Simulation summary

hybrid DFT (HSE06) run on Bi2Ti4O11 (C2/m) finished: density-of-states mass of the electrons in HSE06 = 1.02 mₑ, complexity factor of the electrons in HSE06 = 0.9, electron mass in HSE06, in the lightest direction = 0.93 mₑ, electron mass in HSE06, in the heaviest direction = 1.23 mₑ, least vertical distance from the electrons' band to the next, near its edge, in HSE06 = 0.15 eV, assured complexity factor of the electrons in HSE06 = 0.9
HSE06 with spin-orbit coupling where it matters, at 300 K run on rhombohedral Al4C3 finished: density-of-states mass of the electrons in HSE06 = 0.91 mₑ